SrLaFe2O6 [R32, No. 155] by r²SCAN+U → reflectance at 450 nm 21 %, reflectance at 550 nm 16 %, reflectance at 633 nm 14 %, reflectance at 650 nm 13 %